Within PET-OMat-S (machine-learned potential), Ca2PtRh3 (R-3m) is found to have a wavenumber of the lowest-lying optical phonon at the Brillouin zone centre (negative if imaginary) of 86.34 cm-1.
Within SevenNet-l3i5+D3(BJ) (machine-learned potential), KRbCaZn2Se4 (Cm) is found to have a formation energy per atom of -1.21 eV per atom.
dolomite CaMgC2O6 (R-3) was studied in hybrid DFT (HSE06), where its calculated bandgap energy equals 7.23 eV.
Cu2MgSiS4 (Pc) was studied in HSE12s (remark: doubtful), where its mh* (harmonic average over directions) equals 0.915 m_e.
La3Au3SbAs2H3 (R3) was studied in mTASK, where its mh* (harmonic average over directions) equals 0.184 m_e.
Within hybrid DFT (HSE06), Fe2AlSi (P4/mmm) is found to have an atomic volume of 10.6 A^3/atom.
ordered In0.2Al0.8Sb0.2As0.8 (Imm2) (biaxial ε∥ = +1%, (001) plane) was studied in AM05, where its strain energy per atom equals 1.437 meV/atom and its avg. in-plane stress (+ = tension) equals 0.913 GPa.
Within PET-OMAD-S (machine-learned potential), In2SnTe4S (P1) is found to have a compression modulus of 15 GPa.
B7N5Sb2 (I-4m2) was studied in DFT (r2SCAN), where its N(E) within ~0.4 eV of EF equals 0.156 states/eV per atom.
Ba2CuO3 (Immm) (+1% uniaxial strain along [001], other dimensions held) was studied in DFT (r2SCAN), where its calculated bandgap energy equals 0.00 eV.
CaSe2 (I4/mcm) was studied in PBEsol0, where its calculated bandgap energy equals 1.87 eV.
Within PET-OMAD-S (machine-learned potential), CaGaN (P4/nmm) is found to have a single-crystal elastic constant C44 of 43.55 GPa, a Voigt-Reuss-Hill Poisson ratio ν_VRH of 0.261, an aggregate compressional wave velocity VP of 5.770 km s⁻¹, a polycrystalline transverse sound velocity of 3.282 km s⁻¹ and a Debye temperature from elastic constants of 435.5 K.